First-principles data

formula; symmetry; case; functional; remark; result
Nb; Fddd, #70; P = 6 GPa; r²SCAN; -; "density of states within about 0.2 eV of the Fermi level 1.034 states/eV per atom; mean Fermi velocity 5.946 10⁵ m/s"
B19 MoIr; Pmma; -2% uniaxial strain along [001]; HSE06; -; "density of states within about 0.2 eV of the Fermi level 0.500 states/eV per atom; mean Fermi velocity 6.966 10⁵ m/s; uniaxial stress, positive in tension -11.56 GPa"
CaLaNi2Si4; Amm2; -; PBEsol; -; density of states within about 0.2 eV of the Fermi level 0.422 states/eV per atom
Au1 Ni5; P4/mmm, #123; -; HSE06; -; "density of states within about 0.2 eV of the Fermi level 0.369 states/eV per atom; spin polarisation near the Fermi level -41.91 %; largest spin moment on one atom 1.130 μB"
Er2 Sb1 Se1; R-3m, #166; -; mBEEF; -; "density of states within about 0.2 eV of the Fermi level 2.553 states/eV per atom; mean Fermi velocity 0.332 10⁵ m/s; spin polarisation near the Fermi level -98.60 %; largest spin moment on one atom 2.326 μB"
Cu1 La1 N1; P42/mmc, #131; -; BEEF-vdW; -; density of states within about 0.2 eV of the Fermi level 0.679 states/eV per atom
CaLaNi; I4mm; -; HSE06; -; density of states within about 0.2 eV of the Fermi level 0.819 states/eV per atom
Al2 C2 Hf3 V1; P3m1, #156; -; r²SCAN; doubtful: the average over energy may be far from the value at the Fermi level itself, and can even change the other way; density of states within about 0.2 eV of the Fermi level 0.424 states/eV per atom
Ba2 Nb1 O6 Sn1; Fm-3m, #225; -; OFR2; -; density of states within about 0.2 eV of the Fermi level 0.180 states/eV per atom
AuCu; Pmmn; -; HSE12s; doubtful: it relaxed to a cell whose proportions differ from the given one's by over 8%; "density of states within about 0.2 eV of the Fermi level 0.203 states/eV per atom; mean Fermi velocity 12.54 10⁵ m/s"
La2 N2 Zn1; I4/mmm, #139; in the unit cell of MgLa2N2; WC; -; density of states within about 0.2 eV of the Fermi level 0.304 states/eV per atom
Ba1 Cu1 Si1 Zn1; R3m, #160; -; HISS+SOC; -; "density of states within about 0.2 eV of the Fermi level 0.535 states/eV per atom; mean Fermi velocity 4.748 10⁵ m/s"
Br2 La1; R3m, #160; under biaxial strain of +2.4% in the (0001) plane, other dimensions fixed; LDA; doubtful: the average over energy may be far from the value at the Fermi level itself, and can even change the other way; density of states within about 0.2 eV of the Fermi level 1.546 states/eV per atom
Co1 Ga3 Ni2; P4/mmm, #123; -; LDA; -; density of states within about 0.2 eV of the Fermi level 0.552 states/eV per atom
Ge1 Ti1 V1; I4/mmm, #139; uniaxial strain ∥ [100]: -0.5%; LDA; -; density of states within about 0.2 eV of the Fermi level 0.599 states/eV per atom
Au1 Ge1 La2; Amm2, #38; in the unit cell of La2RhGe; PBEsol; -; "density of states within about 0.2 eV of the Fermi level 0.799 states/eV per atom; mean Fermi velocity 3.119 10⁵ m/s; Drude plasma energy (mean over directions) 3.387 eV; resistivity times mean free path, ρλ (mean over directions) 15.84 10⁻¹⁶ Ω m²"
Al1 Co1 Nb1 Ni1; F-43m, #216; +2% uniaxial deformation along [111], cell otherwise fixed; PBEsol; -; "density of states within about 0.2 eV of the Fermi level 1.016 states/eV per atom; mean Fermi velocity 2.088 10⁵ m/s; spin polarisation near the Fermi level -19.78 %; largest spin moment on one atom 0.469 μB; energy relative to the unstrained cell 4.871 meV/atom; uniaxial stress, positive in tension 5.396 GPa"
Au1 V8; I4/mmm, #139; biaxially strained by -2% in the (001) plane; HSE12; -; "density of states within about 0.2 eV of the Fermi level 0.601 states/eV per atom; energy relative to the unstrained cell 10.33 meV/atom; mean in-plane stress, positive in tension -6.179 GPa"
RhNiZn2; Fm-3m; -; r²SCAN+SOC; -; density of states within about 0.2 eV of the Fermi level 0.345 states/eV per atom
BaRh2Sb2; I4/mmm; -; LDA; -; density of states within about 0.2 eV of the Fermi level 0.903 states/eV per atom
Ti2TaGe2Si4; C222; -; HSEsol; -; density of states within about 0.2 eV of the Fermi level 0.230 states/eV per atom
dhcp Pd; -; uniaxial strain ∥ [11-20]: -1.6%; HSE06; -; "density of states within about 0.2 eV of the Fermi level 1.146 states/eV per atom; mean Fermi velocity 3.492 10⁵ m/s; energy relative to the unstrained cell -13.90 meV/atom; uniaxial stress, positive in tension 2.911 GPa"
C1 Si3; P-4m2, #115; biaxially strained by +1.6% in the (001) plane; r²SCAN; -; "density of states within about 0.2 eV of the Fermi level 0.063 states/eV per atom; energy relative to the unstrained cell 5.737 meV/atom; mean in-plane stress, positive in tension 3.864 GPa"
2H-TaSe2; -; shear strain of +3.38% between the [1-100] and [0001] directions; rev-vdW-DF2; -; "density of states within about 0.2 eV of the Fermi level 0.831 states/eV per atom; energy relative to the unstrained cell 0.591 meV/atom; shear stress 0.244 GPa"